Simulation summary

| compound | symmetry | case | theory | remark | result |
|---|---|---|---|---|---|
| hydroxylated monoclinic ZrO2(001), with 7.5 bridging OH per nm² | - | C atom (in C3H9Si; bonded to 3 H and Si; one of 3 alike) of reacted SiMe3Cl (split into C3H9Si (on O) and Cl (on Zr)), coverage 0.93 per nm² | r2SCAN ΔSCF on r2SCAN+rVV10 geometries | not checked against measurements; other products may be lower | core-level C 1s binding-energy shift (relative to C bonded to 3 H and Si in gaseous SiMe3Cl) -1.38 eV; initial-state part of the C 1s shift (relative to C bonded to 3 H and Si in gaseous SiMe3Cl) -0.16 eV; final-state (screening) part of the C 1s shift (relative to C bonded to 3 H and Si in gaseous SiMe3Cl) -1.22 eV |
| hydroxylated m-HfO2(-111) with terminal and bridging OH coverages of 2.3 and 2.3 nm⁻² | - | C atom (in C16H40N4Ta; bonded to N and 3 C) of reacted Ta(NtBu)(NEt2)3 (turned into C16H40N4Ta (with H from the slab, on O)), areal coverage of 0.57 per square nanometer | r2SCAN ΔSCF on r2SCAN+rVV10 geometries | not checked against measurements; other products may be lower | core-level C 1s binding-energy shift (relative to C bonded to N and 3 C in gaseous Ta(NtBu)(NEt2)3) -0.07 eV; initial-state part of the C 1s shift (relative to C bonded to N and 3 C in gaseous Ta(NtBu)(NEt2)3) 0.60 eV; final-state (screening) part of the C 1s shift (relative to C bonded to N and 3 C in gaseous Ta(NtBu)(NEt2)3) -0.67 eV |
| H interstitial in 1:2:4 (Al:Sn:Zn) amorphous Al-Sn-Zn oxide | - | q = +1, O–H group with O–Zn = 2.04 Å, O–Sn = 2.25, 2.45 Å, H···O = 1.87 Å to the next O | r2SCAN | a learned potential made the glass; this method's wavenumbers just missed their lab check | harmonic O-H stretch wavenumber 3318 cm-1; O-H bond length 0.986 Å; Bader charge of H 0.60 e |
| [Cr(CH3N5)(OH)2(H2O)3]⁺(aq) | - | octahedral, quartet, ligand bound by 1 ring N, protonated at ring N; ligand, in any protonation state: 5-aminotetrazolate | ωB97M-V/SMD//B3LYP-D4 with no outer waters | - | HOMO energy -9.504 eV; LUMO energy (may be a diffuse state) 0.527 eV; continuum solvation energy -353.5 kJ/mol; dipole moment (about the center of mass) 9.27 D |
| Si–O bond scission in Si(OH)F2-OSiH3, a molecular model of SiO2, via acidic hydrolysis with H3O⁺ in water | - | 6 additional explicit H₂O, etchant at 1 mol L⁻¹, associative reaction path | LC-ωPBE-D3(BJ)/SMD//B3LYP-D4 | this method missed its lab check; probably too high, as the hydronium must stay beside the bond | Gibbs energy of the reactant complex relative to the separated reactants (25 °C) 26.1 kJ/mol; Gibbs energy of the first transition state relative to the separated reactants (Si-O forms, 25 °C) 51.3 kJ/mol; Gibbs energy of the first intermediate relative to the separated reactants (adduct, 25 °C) 33.1 kJ/mol; Gibbs energy of the second transition state relative to the separated reactants (H transfer, 25 °C) 42.1 kJ/mol; Gibbs energy of the second intermediate relative to the separated reactants (adduct, 25 °C) 33.7 kJ/mol; Gibbs energy of the third transition state relative to the separated reactants (H transfer, 25 °C) 59.0 kJ/mol |
| 4H-SiC | P63mc, no. 186 | vacancy on the silicon sublattice adjacent to vanadium at the silicon position, at the h site of Si and the k site of Si, spin moment 1 μB in charge state -2 and 0 μB in charge state -3 | HSE06 | the spin is unsure; may be a broken-symmetry spin state; such energies were too low in their lab check | vertical emission energy if radiative (electron capture at charge -2) 0.11 eV; vertical photoionization energy (electron release from charge -3) 0.85 eV; vertical emission energy if radiative (hole capture at charge -3) 2.29 eV; vertical photoionization energy (hole release from charge -2) 3.03 eV |
| reaction AlH2(Me-amd)* → AlH2* + Me-amd* on Al/Cu-terminated η2-CuAl(001) (axes b < c < a) | - | Me-amd: N,N'-dimethylacetamidinate | r2SCAN+rVV10//rev-vdW-DF2 | this method puts whole depositions too far uphill | reaction energy (each species adsorbed separately) -0.13 eV |
| GaN | - | vacancy on the nitrogen sublattice adjacent to calcium at the gallium position (VN–CaGa), lowest-energy configuration for each charge state | DD-r2SCAN | not checked against measurements | lowest principal value of the elastic dipole (positive if it expands the crystal) (charge 0) 5.3 eV; middle principal value of the elastic dipole (positive if it expands the crystal) (charge 0) 7.5 eV; highest principal value of the elastic dipole (positive if it expands the crystal) (charge 0) 13.3 eV |
| diffusion of the pair of substitutional P and a vacancy on Si sites along the Σ5 (310)[001] symmetric tilt grain boundary in fluorite CoSi2 | - | - | PBEsol | not checked against measurements; a path might leave an antisite behind; a lower path may exist | migration barrier (along [001]) 2.11 eV; migration barrier in the easiest direction minus the bulk's 0.23 eV; migration barrier in the easiest direction minus the bulk's, plus the segregation energy -1.52 eV |
| cubic Y2O3 | - | native oxygen interstitial adjacent to a hydrogen interstitial (O_{i}–H_{i}), charge +1, C1 symmetry, local vibrational mode: the 4th highest of 4, a bend or wag of H across its bond to O | r2SCAN | the structure may be metastable in r2SCAN | isotope shift of the harmonic wavenumber (¹⁸O in place of ¹⁶O at an O 0.99 Å from the defect's H) -1.4 cm-1 |
| uncovered (110) surface of TiO2 with the rutile structure | - | ordered monolayer of the sulfonic acid C4H10O3S (R-SO3H → RSO3* + H*, R = butyl, H* on a surface anion) | optB88-vdW on rev-vdW-DF2 geometries | not checked against measurements; sensitive to the slab's thickness; a small difference, which magnifies errors | reaction energy per added molecule (on going from 2.61 to 3.49 per nm², negative if favourable) -1.4 eV |
| In-Ga-Zn oxide (amorphous, 1:3:2 metal atomic ratio) | - | Ga atom (bonded to 4 O at 1.83 to 1.89 Å) (the higher in coupling of 2 such), defect-free quenched configuration #8 | r2SCAN with semicore states | such values missed their lab check; a learned potential made the glass | quadrupole coupling C_Q of ⁷¹Ga 14.4 MHz |